According to DFT-PBEsol, ZrGa7 [Fm-3m] (remark: doubtful) has a density of states within about 0.2 eV of the Fermi level of 0.499 states/eV per atom.